First-principles data

We ran harmonic transition-state theory on rev-vdW-DF2 on the reaction Ir(EtCp)(cod)* → Ir(cod)* + (EtCp)* on Ir(211) precovered with 5.5 H per nm² (1.82 nm² cell, cod: 1,5-cyclooctadiene) (remark: this method missed its lab check on clean surfaces' barriers; an adsorbate's ring lies on the surface, and has nearly left its metal; the barrier may be far too high, as the path may not begin at the reactant's lowest pose; DFT didn't follow the whole path; may be too fast, as any rise to the separated fragments isn't counted) and found that its decadic logarithm of the forward rate coefficient in s⁻¹ at 200 °C is -11.1, its decadic logarithm of the forward rate coefficient in s⁻¹ at 300 °C is -6.4 and its decadic logarithm of the forward rate coefficient in s⁻¹ at 400 °C is -3.1.

We ran harmonic transition-state theory on RPBE//rev-vdW-DF2 on AlH$_{2}$(Me-amd)* → AlH$_{2}$* + Me-amd* on RuAl(110) (Al/Ru termination) (Me-amd: N,N'-dimethylacetamidinate) (remark: only an estimate, as no saddle converged; further bonds break past the saddle) and found that its decadic logarithm of the forward rate coefficient in s⁻¹ at 200 °C is -19.3, its decadic logarithm of the forward rate coefficient in s⁻¹ at 300 °C is -14.2, its decadic logarithm of the forward rate coefficient in s⁻¹ at 400 °C is -10.7, its log10 of the reverse rate constant in s⁻¹ at 300 °C, per site at unit coverages is -0.1 and its base-10 logarithm of the reactive sticking coefficient at 300 °C is -5.0.

We ran harmonic transition-state theory on rev-vdW-DF2 on the reaction RuCp2* + O* → Ru(cyclo[CCHCHCHCH])(Cp)* + OH* on Ru(10-15) precovered with 8.9 O per nm² (1.69 nm² surface supercell) (remark: this method missed its lab check on clean surfaces' barriers; the layer rearranges into a higher form than its reference, and a lower one may exist; an adsorbate's ring lies on the surface, and has nearly left its metal; the layer rearranges into a lower form than its reference; the layer has a lower arrangement that the search missed; the barrier may be far too high, as the path may not begin at the reactant's lowest pose; the search may have missed a lower arrangement of the layer; may be too fast, as any rise to the separated fragments isn't counted) and found that its log10 of the forward rate constant in s⁻¹ at 200 °C, per site at unit coverages is -2.5, its log10 of the forward rate constant in s⁻¹ at 300 °C, per site at unit coverages is 0.2 and its log10 of the forward rate constant in s⁻¹ at 400 °C, per site at unit coverages is 2.0.

When dissociation of adsorbed AlH(CH$_{2}$CHCH$_{2}$) into Al(CH$_{2}$CHCH$_{2}$)* and H* on Al-terminated Ni$_{2}$Al$_{3}$(10$\bar{1}$1) is calculated with harmonic transition-state theory on optB88-vdW//rev-vdW-DF2 (remark: the same calculation in rev-vdW-DF2 missed its lab check on barriers), the decadic logarithm of the forward rate coefficient in s⁻¹ at 200 °C is 9.5, the decadic logarithm of the forward rate coefficient in s⁻¹ at 300 °C is 10.2, the decadic logarithm of the forward rate coefficient in s⁻¹ at 400 °C is 10.7 and the log10 of the reverse rate constant in s⁻¹ at 300 °C, per site at unit coverages is 10.5.

When the elementary step Co(CH$_{2}$CHCH$_{2}$)(CO)$_{3}$* → Co(CO)$_{3}$* + CH$_{2}$CHCH$_{2}$* on the Co/Si termination of CoSi(100) in the presence of 14.1 preadsorbed Si atoms/nm² (1.56 nm² surface supercell) is calculated with harmonic transition-state theory on RPBE//rev-vdW-DF2 (remark: the surface itself rearranges; the barrier may be far too high, as the path may not begin at the reactant's lowest pose; DFT didn't follow the whole path; may be too fast, as any rise to the separated fragments isn't counted; the reactant is unbound in this method, so this means little), the decadic logarithm of the forward rate coefficient in s⁻¹ at 200 °C is 6.6, the decadic logarithm of the forward rate coefficient in s⁻¹ at 300 °C is 7.9 and the decadic logarithm of the forward rate coefficient in s⁻¹ at 400 °C is 8.9.

We ran harmonic transition-state theory on rev-vdW-DF2 on (CH$_{3}$)$_{3}$CNH$_{2}$* → CH$_{3}$C(CH$_{2}$)(CH$_{3}$)NH$_{2}$* + H* on Rh(111) already carrying 7.9 × 10¹⁴ CO/cm² (1.01 nm² surface supercell) (remark: this method missed its lab check on clean surfaces' barriers; may be too fast, as any rise to the separated fragments isn't counted) and found that its decadic logarithm of the forward rate coefficient in s⁻¹ at 200 °C is 6.5, its decadic logarithm of the forward rate coefficient in s⁻¹ at 300 °C is 7.6 and its decadic logarithm of the forward rate coefficient in s⁻¹ at 400 °C is 8.3.

We ran harmonic transition-state theory on optB88-vdW//rev-vdW-DF2 on the reaction Hf(HI)(NH)I2* → Hf(NH)I2* + HI* on Hf/N-terminated HfN(100) (remark: the same calculation in rev-vdW-DF2 missed its lab check on barriers; freeing the products takes more than this barrier; a reactant or product has no intact minimum) and found that its decadic logarithm of the forward rate coefficient in s⁻¹ at 200 °C is 10.7, its decadic logarithm of the forward rate coefficient in s⁻¹ at 300 °C is 11.0 and its decadic logarithm of the forward rate coefficient in s⁻¹ at 400 °C is 11.3.

When the reaction of adsorbed WF$_{6}$ with adsorbed AlH$_{3}$ to form adsorbed WF$_{5}$ and AlH$_{3}$F on W(110) is calculated with harmonic transition-state theory on RPBE//rev-vdW-DF2 (remark: an adsorbed state has a lower form, perhaps behind a barrier; the path may rise further; only an estimate, as no saddle converged), the log10 of the forward rate constant in s⁻¹ at 200 °C, per site at unit coverages is 8.8, the log10 of the forward rate constant in s⁻¹ at 300 °C, per site at unit coverages is 9.3 and the log10 of the forward rate constant in s⁻¹ at 400 °C, per site at unit coverages is 9.7.